First-principles data

| Formula | Symmetry | Method | Lowest zone-center optical phonon frequency (negative if imaginary) [cm^-1] |
|---|---|---|---|
| Zr3S4Se2 | P-3m1, trigonal | rVV10 | 23.91 |